- S4SeSn4Te3 (Pm, #6): PET-MAD-S 1.6 (machine-learned potential) (remark: doubtful: it includes the strain energy of another functional's geometry) formation energy -0.1 eV per atom